Crystal	Space group	Functional	Volume [A^3/atom]
orthorhombic Ba4TeSeI2	Cmmm	r²SCAN	40.9